{"compound": "orthorhombic SrPd3Ge2", "space_group": "Imma", "method": "DFT-r2SCAN", "density [g/cm³]": 8.18, "cohesive energy [eV/atom]": 4.33, "states at Fermi level [per eV per atom]": 0.41}
{"compound": "monoclinic FeV2O6", "space_group": "C2/m", "method": "r2SCAN+U", "density [g/cm³]": 4.13}